Calculated properties

compound  space group  system  method  remark  result
Ir4Bi4TeSe3  R3  -  mBEEF  -  harmonic mean of the directional hole effective masses 0.296 m_e
InGa4AsP4  R3m  -  PBEsol  -  atomic volume 21.6 Å³/atom
Sr2Ni2In5Sn  C2  -  MACE-MPA-0 (machine-learned potential)  -  shear modulus (VRH average) 19.59 GPa; Young's modulus (Voigt–Reuss–Hill average) 51.69 GPa; frequency of the highest optical mode at Γ in the computed cell 205.5 cm^-1; energy of mixing ΔE_mix (reference states: SrNiSn3 and SrNiIn3, both in space group I4mm) -8.086 meV/atom; ν_VRH 0.320; aggregate compressional wave velocity VP 3.371 km s⁻¹
WAl  Pm-3m  -  PBEsol  -  atomic volume 14.9 Å³/atom
WRu4Al3  I4/mmm  -2.25% [100] uniaxial strain  MS-PBEl  -  theoretical VBM–CBM gap 0.00 eV
AgZr6Sn  P-6m2  -  PBEsol  -  atomic volume 21.1 Å³/atom
HfNbMo2N4  P3m1  -  LDA  doubtful: the average over energy may be far from the value at the Fermi level itself, and can even change the other way  density of electronic states g(E) within roughly 0.2 eV on either side of the Fermi level 0.496 states/eV per atom
Hf4Ta4SiGe3  Amm2  -  HSE06  -  density of electronic states g(E) within roughly 0.4 eV on either side of the Fermi level 0.352 states/eV per atom
HfZr3Al4  Cm  -  PET-OMAD-S (machine-learned potential)  -  enthalpy of formation -0.45 eV per atom
Ba2LaRuO6  P-1  (100) plane strained biaxially by +1%  TPSSh  not the ground state  magnetization M 0.30 μ_B/atom
In2Ga2AsP3  R3m  under 2 GPa  r2SCAN  without LO-TO splitting  top zone-centre optical mode 485 cm^-1
Mo3GeSi2  P4/mmm  -  PET-MAD-S 1.6 (machine-learned potential)  -  lowest optical-branch frequency at the BZ center (negative for an imaginary mode) 111.0 cm^-1
Cu2SnSiO6  Pmm2  -  r2SCAN+D3(BJ)  not the ground state  enthalpy of formation -1.58 eV per atom
InGaNAs  R3m  -  N12  -  atomic volume 18.8 Å³/atom
β-MoB2  R-3m  at 10 GPa  r2SCAN  -  lowest optical-branch frequency at the BZ center (negative for an imaginary mode) 201.1 cm^-1
ZnZr2Sn  I4/mmm  -  PBEsol  -  C13 90.71 GPa; C33 159.3 GPa; C44 91.62 GPa; isotropically averaged Drude plasma energy 4.431 eV; ab-plane unscreened plasma frequency 4.923 eV; intraband plasma frequency ωp (E ∥ c) 3.229 eV
Al2BP2As  I-4m2  -1% uniaxial strain along [100]  WC  -  theoretical VBM–CBM gap 0.59 eV
RuPdInGa  Pmmm  -  r2SCAN  -  enthalpy of formation -0.36 eV per atom
PtNi4  I4/m  -1.5% uniaxial strain along [110]  PBEsol  -  atomic volume 11.4 Å³/atom
TaPtRhZn  I-4m2  -  PBEsol  -  bulk elastic modulus 246 GPa
LaRu2SiAs  I4mm  -  HISS+SOC  -  density of electronic states g(E) within roughly 0.2 eV on either side of the Fermi level 0.310 states/eV per atom
Ta6TeS3  Amm2  -  SevenNet-l3i5 (machine-learned potential)  doubtful: it includes the strain energy of another functional's geometry  enthalpy of formation -0.59 eV per atom
alpha-germanium monotelluride  -  (0001) plane strained biaxially by -0.5%  GLLB-SC  -  theoretical direct band gap 1.134 eV
InSiS3  P-31m  +0.5% biaxial strain in the (0001) plane  vdW-DF3-opt2  -  energy difference ΔE with respect to the unstrained lattice 0.424 meV/atom; mean biaxial stress (tension positive) 0.729 GPa